Relaxed structures from a DFT study of N on O's site in HfZrO4 (P21)

They can include metastable forms and reference structures, such as a clean host or a free molecule. Learned potentials proposed many of the starting structures, and made any amorphous part.

A periodic cell (Hf16NO63Zr16, charge +5), relaxed in r2SCAN with forces of up to 0.23 eV/Å left:
96
Lattice="-0.0046 0 10.5321 10.0993 0 5.2652 -0.0023 10.1551 5.266" pbc="T T T"
Zr 0.82 2.719 2.293
N 2.483 1.406 3.427
O 2.822 2.644 3.429
O 0.221 1.266 3.839
O 0.188 6.355 3.884
O 5.187 1.27 3.953
O 0.254 3.845 3.972
O 7.91 0.693 4.544
O 2.804 0.841 4.555
Hf 4.059 2.645 5.357
Hf 1.188 5.115 5.424
Hf 6.251 0.014 5.477
O 7.129 3.174 5.883
O 2.266 3.325 5.93
O 2.334 8.621 6.074
O 10.056 1.256 6.435
O 4.877 6.313 6.421
O 4.867 1.264 6.553
O 4.924 3.833 6.747
O 2.178 0.737 7.091
O 7.226 5.737 7.119
O 2.223 5.92 7.1
O 7.253 0.723 7.183
Zr 1.166 2.538 7.716
Zr 6.322 7.515 7.698
Zr 1.19 7.644 7.725
Zr 6.29 2.545 7.805
Zr 4.174 9.947 7.99
Zr 3.863 5.121 8.071
Zr 8.908 5.163 8.074
O 2.834 3.316 8.636
O 8.022 3.254 8.578
O 7.973 8.255 8.579
O 2.882 8.486 8.653
O 0.12 1.244 9.042
O 0.19 6.33 9.083
O 5.218 6.356 9.121
O 5.211 1.275 9.164
O 0.169 3.785 9.274
O 5.235 3.812 9.343
O 0.185 8.867 9.322
O 5.322 8.877 9.292
O 2.766 0.806 9.831
O 7.92 0.769 9.811
O 7.874 5.81 9.802
O 2.815 5.887 9.8
Hf 3.842 2.553 10.338
Hf 8.912 2.566 10.365
Hf 3.868 7.634 10.356
Hf 8.899 7.598 10.369
Hf 1.144 5.096 10.612
Hf 6.213 5.071 10.689
Hf 1 10.052 10.812
O 7.213 3.254 11.221
O 7.252 8.38 11.226
O 2.135 3.222 11.338
O 2.203 8.37 11.254
O 9.823 1.251 11.727
O 4.837 6.369 11.724
O 9.914 6.361 11.729
O 4.723 1.223 11.754
O 4.793 3.799 11.949
O 9.94 3.805 11.869
O 4.849 8.904 11.91
O 9.952 8.894 11.892
O 2.135 5.703 12.434
O 7.191 5.799 12.421
O 7.074 0.684 12.471
Zr 6.168 2.536 12.984
Zr 1.197 7.56 12.987
Zr 6.246 7.652 12.977
Zr 8.908 5.09 13.275
Zr 3.937 5.229 13.253
Zr 8.907 10.108 13.318
Zr 3.851 10.149 13.359
O 7.865 3.259 13.845
O 2.843 8.341 13.92
O 7.942 8.336 13.858
O 5.256 6.387 14.371
O 0.158 8.851 14.54
O 5.066 3.853 14.571
O 5.21 8.895 14.593
O 2.846 5.812 15.015
O 7.906 5.798 15.055
Hf 8.834 2.53 15.513
Hf 3.873 7.595 15.63
Hf 8.909 7.564 15.595
Hf 1.083 10.077 15.767
Hf 6.241 5.068 15.916
Hf 6.248 10.148 15.912
O 7.307 8.381 16.477
O 9.698 3.872 17.046
O 9.931 6.351 16.973
O 4.986 8.794 17.159
O 9.908 8.861 17.201
Zr 8.816 10.132 18.55

A periodic cell (Hf16NO63Zr16, charge +4, atomic moments summing to 0.8 μB), relaxed in r2SCAN with forces of up to 0.14 eV/Å left:
96
Lattice="-0.0046 0 10.5321 10.0993 0 5.2652 -0.0023 10.1551 5.266" pbc="T T T"
O 0.051 1.303 1.233
Zr 1.106 2.721 2.554
Zr 4.207 0.121 2.921
O 2.886 3.26 3.366
O 0.235 1.28 3.836
O 0.179 6.373 3.857
O 5.416 1.34 3.992
O 0.184 3.845 4.074
O 2.863 0.782 4.373
O 8.02 0.657 4.641
O 2.828 5.889 4.553
Hf 3.896 2.569 5.147
Hf 1.198 0.02 5.421
Hf 1.178 5.104 5.434
Hf 6.296 0.016 5.521
O 2.221 3.341 5.982
O 7.244 3.27 5.991
O 2.268 8.52 6.004
O 4.861 1.264 6.503
O 4.849 6.343 6.467
O 4.858 3.808 6.697
O 2.206 0.767 7.139
N 2.445 9.353 7.062
O 7.272 0.743 7.204
O 7.2 5.812 7.183
O 2.125 5.886 7.16
Zr 1.178 2.58 7.713
Zr 6.239 7.597 7.719
Zr 6.226 2.566 7.772
Zr 0.88 7.45 7.777
Zr 3.873 0.017 8.078
Zr 8.956 0.006 8.082
Zr 3.839 5.111 8.058
Zr 8.89 5.124 8.07
O 2.678 8.622 8.18
O 7.937 3.273 8.634
O 7.906 8.347 8.596
O 2.834 3.342 8.671
O 0.147 1.277 9.055
O 0.076 6.273 9.145
O 5.189 6.378 9.143
O 5.201 1.284 9.184
O 5.224 3.84 9.328
O 0.216 8.864 9.329
O 0.172 3.778 9.367
O 5.167 8.903 9.364
O 7.917 0.738 9.835
O 7.874 5.849 9.819
O 2.755 6 9.762
O 2.785 0.786 9.921
Hf 8.882 7.633 10.316
Hf 8.916 2.542 10.37
Hf 3.852 2.587 10.373
Hf 1.01 0.063 10.465
Hf 3.951 7.565 10.504
Hf 6.228 0.033 10.703
Hf 1.167 5.065 10.694
Hf 6.227 5.075 10.689
O 7.221 8.325 11.236
O 2.263 8.421 11.173
O 2.19 3.28 11.31
O 7.258 3.292 11.255
O 9.91 1.273 11.702
O 9.828 6.341 11.726
O 4.786 1.319 11.822
O 4.864 6.347 11.764
O 4.849 3.839 11.919
O 9.916 3.815 11.937
O 9.91 8.897 11.851
O 4.9 8.887 11.997
O 2.179 5.808 12.418
O 7.139 0.738 12.478
O 7.166 5.738 12.473
Zr 6.227 2.63 12.992
Zr 1.193 7.617 12.967
Zr 6.293 7.616 13.028
Zr 8.866 0.012 13.253
Zr 3.846 5.075 13.345
Zr 8.824 4.994 13.351
O 8.017 8.312 13.847
O 7.927 3.203 13.934
O 2.866 8.373 13.939
O 5.226 6.358 14.4
O 0.171 8.878 14.518
O 5.21 3.834 14.605
O 5.304 8.896 14.591
O 7.846 5.833 15.104
Hf 4.02 7.579 15.554
Hf 8.912 2.528 15.667
Hf 8.897 7.618 15.663
Hf 6.223 5.049 15.985
O 7.259 8.402 16.503
O 9.923 6.36 16.984
O 9.875 3.845 17.221
O 4.893 8.895 17.208
O 9.948 8.898 17.175
